{"formula": "La2AuCu4Sn3", "sg": "C222", "case": "point defect Li_Cu (site 1 of 3), 1 in every 12 substituted", "xc": "PET-OMat-S (machine-learned potential)", "substitutional energy [eV]": -0.29}
{"formula": "HgZn5Se3Te3", "sg": "P3m1", "case": "S substituting for Se (site 2 of 3), 1 in 12", "xc": "PBEsol", "substitutional energy [eV]": -0.09}
{"formula": "GaAl6P3As4", "sg": "C2/m", "case": "point defect Mg_Al (next to 5 As and 1 P), 1 in every 18 substituted", "xc": "HSE06", "remark": "doubtful: it includes the strain energy of another functional's geometry", "substitutional energy [eV]": -0.24}
{"formula": "Sr2La2O5", "sg": "Cmce", "case": "point defect Ba_La, 1 in every 8 substituted", "xc": "SevenNet-l3i5 (machine-learned potential)", "substitutional energy [eV]": 3.30}
{"formula": "Cu2InSeS2", "sg": "Cc", "case": "point defect Sb_Se, 1 in every 6 substituted", "xc": "HSE06", "substitutional energy [eV]": 0.80}
{"formula": "Sc4AsTe3", "sg": "Cmmm", "case": "point defect Si_As, 1 in every 4 substituted", "xc": "BEEF-vdW", "remark": "doubtful: it includes the strain energy of another functional's geometry", "substitutional energy [eV]": 0.99}
{"formula": "KCuS", "sg": "P6_3/mmc", "case": "point defect Ag_K, 1 in every 8 substituted", "xc": "OFR2", "remark": "doubtful: it includes the strain energy of another functional's geometry", "substitutional energy [eV]": 2.38}
{"formula": "Mg2MnIr5B2", "sg": "P4/mbm", "case": "point defect Pd_Ir (4-fold site), 1 in every 20 substituted", "xc": "MS1", "remark": "not the ground state; doubtful: it includes the strain energy of another functional's geometry", "substitutional energy [eV]": 0.24}